First-principles data

Task: estimate the transition-state theory on RPBE//r2SCAN+rVV10 result for the etch step (*Si)2(*SiCl)SiCl + HCl(g) → (*Si)(*SiCl)SiCl2 + *SiH (HCl breaking the Si-Si back bond) on Si(100)-(2×1), with one Cl on each dimer atom (1.18 nm² cell) (remark: r2SCAN+rVV10 missed its lab check on barriers).
Answer: log10 of the rate of passing over the activation barrier in s⁻¹ per available site, gas reactant at 1 Torr, 25 °C -35.2, log10 of the rate of passing over the activation barrier in s⁻¹ per available site, gas reactant at 1 Torr, 250 °C -18.9 and log10 of the rate of passing over the activation barrier in s⁻¹ per available site, gas reactant at 1 Torr, 600 °C -10.1

Task: estimate the transition-state theory on rev-vdW-DF2//r2SCAN+rVV10 result for the etch step (*O)2SiF2 + H(g) → (*O)SiHF2 + *O• (H• breaking the Si-O back bond, from the Si side; once the site has reacted with 1 HF) on OH-terminated α-cristobalite SiO2(101) (4.9 single silanols/nm²) (1.63 nm² cell) (remark: r2SCAN+rVV10 missed its lab check on barriers; semilocal DFT tends to lower or remove radicals' barriers).
Answer: log10 of the rate of passing over the activation barrier in s⁻¹ per available site, gas reactant at 1 Torr, 25 °C -26.2, log10 of the rate of passing over the activation barrier in s⁻¹ per available site, gas reactant at 1 Torr, 250 °C -12.7 and log10 of the rate of passing over the activation barrier in s⁻¹ per available site, gas reactant at 1 Torr, 600 °C -5.6

Task: estimate the transition-state theory on rev-vdW-DF2//r2SCAN+rVV10 result for the etch step (*Ge)SiF3 + HF(g) → *GeH + SiF4(g) (HF breaking the last Si-Ge back bond; once the site has reacted with 2 HF) on Si0.5Ge0.5(100)-(2×1), with one H on each dimer atom (at a site where one Si atom starts bonded to F at 1.58, F at 1.59, F at 1.59, Ge at 2.37 Å, 1.22 nm² cell) (remark: r2SCAN+rVV10 missed its lab check on barriers; one random arrangement of the alloy).
Answer: log10 of the rate of passing over the activation barrier in s⁻¹ per available site, gas reactant at 1 Torr, 25 °C -16.1, log10 of the rate of passing over the activation barrier in s⁻¹ per available site, gas reactant at 1 Torr, 250 °C -8.1, log10 of the rate of passing over the activation barrier in s⁻¹ per available site, gas reactant at 1 Torr, 600 °C -3.7, log10 of the unimolecular rate constant in s⁻¹ at 25 °C, adsorbed state to transition state -9.9 and log10 of the unimolecular rate constant in s⁻¹ at 250 °C, adsorbed state to transition state -0.7

Task: estimate the transition-state theory on rev-vdW-DF2//r2SCAN+rVV10 result for the reaction N-H* + MoF6 → N-MoF5* + HF (first ligand exchange) on (0001) surface of β-Si3N4 covered by 6.0 NH2 and 6.0 NH per nm² (1.50 nm² cell) (remark: r2SCAN+rVV10 missed its lab check on barriers; a lower path may exist).
Answer: log10 of the gas-surface reaction rate in s⁻¹ per free site at a reactant gas pressure of 1 Torr and 100 °C -1.1, log10 of the gas-surface reaction rate in s⁻¹ per free site at a reactant gas pressure of 1 Torr and 200 °C -0.8, log10 of the gas-surface reaction rate in s⁻¹ per free site at a reactant gas pressure of 1 Torr and 300 °C -0.5, log10 of the gas-surface reaction rate in s⁻¹ per free site at a reactant gas pressure of 1 Torr and 400 °C -0.3, log10 of the rate coefficient in s⁻¹ for crossing the barrier out of the adsorbed state at 100 °C 1.2 and log10 of the rate coefficient in s⁻¹ for crossing the barrier out of the adsorbed state at 200 °C 3.6